Simulation summary

Crystal & Space group & Case & Method & Remark & Substitutional energy [eV] \\
\hline
Ba2Nb5O9 & P4/mmm & Sc substituting for Nb (5-fold site), 1 in 10 & r2SCAN+SOC & doubtful: it includes the strain energy of another functional's geometry & -2.08 \\
MnNiN$_2$ & I$\bar{4}$2d, No. 122 & Al$_\text{Ni}$, 1 of 8 replaced & SevenNet-0 (machine-learned potential) & - & -1.91 \\
CaZr3N4 & P63/mmc & Hf substituting for Zr (site 2 of 2), 1 in 18 & DFT (r2SCAN) & doubtful & -0.09 \\
Hf$_2$TiS$_4$Se$_2$ & P$\bar{3}$m1, No. 164 & As$_\text{Se}$, 1 of 8 replaced & mBEEF & doubtful: it includes the strain energy of another functional's geometry & 2.27 \\
Cd$_4$Hg$_3$Te$_7$ & R3m, No. 160 & Mg$_\text{Cd}$ (site 3 of 4), 1 of 12 replaced & hybrid DFT (HSE06) & - & -0.87 \\
In3Ga4AsSb6 & Cm & Ge substituting for Sb (site 1 of 6), 1 in 18 & DFT (LDA) & doubtful: it includes the strain energy of another functional's geometry & 0.45 \\
MoPt2-type WPt$_2$ & - & In$_\text{W}$, 1 of 9 replaced & PET-OMat-S (machine-learned potential) & - & 0.48 \\
Ti2NbMo3 & C2 & Fe substituting for Mo (next to 6 Mo, 4 Nb and 4 Ti), 1 in 12 & BEEF-vdW & doubtful: it includes the strain energy of another functional's geometry & 0.30 \\
spinel Ni$_2$GeO$_4$ & - & Cr$_\text{Ni}$, 1 of 8 replaced & OFR2 & doubtful: it includes the strain energy of another functional's geometry & -1.42 \\
Ta2NbWS8 & P3m1 & P substituting for S (site 4 of 8), 1 in 32 & GAM & doubtful: it includes the strain energy of another functional's geometry & 1.78 \\
MgRh$_3$B & C2, No. 5 & Cu$_\text{Mg}$, 1 of 6 replaced & optB86b-vdW & doubtful: it includes the strain energy of another functional's geometry & 1.29 \\
LaAlGeO5 & C2/c & H replacing O (H_O) (3-fold site), substitution level 1/20 & r2SCAN-L & doubtful: it includes the strain energy of another functional's geometry & 6.09 \\